Compound	System	Functional	Remark	Result
vacuum-separated HfO₂ (111) slab containing 5 cation planes and constructed from the non-centrosymmetric orthorhombic structure (space group Pca2_1)	bulk P along [001], 4 surface oxygen per face per 45 Å² cell replaced, each by 2 fluorine atoms	r2SCAN+rVV10	the same calculation in HSE06 missed its lab check; the k-mesh can miss a band edge	E_vac − E_VBM(bulk) at the positive polar surface 8.61 eV; ionisation potential from the bulk valence band maximum at the negatively polarised face 10.00 eV
vacuum-separated ZrO₂ (111) slab containing 3 cation layers and constructed from the monoclinic structure (space group P21/c)	H₂O adsorbed on both faces, 4 per 49 Å² on each	r2SCAN+rVV10	not checked against measurements; sensitive to the arrangement of H; the k-mesh can miss a band edge	E_vac − E_VBM averaged over both surfaces 6.42 eV; E_vac − E_CBM averaged over both faces 1.90 eV; calculated energy gap (counting any surface states) 4.51 eV
a free-standing (-101) film of 8 cation layers cut from monoclinic (P21/c) Hf0.5Zr0.5O2	Hf and Zr in alternate planes, in-plane lattice relaxed, with areas as cut, bare	r2SCAN+rVV10	the same calculation in HSE06 missed its lab check; the k-mesh can miss a band edge	IE from the bulk valence band edge (two-face mean) 6.84 eV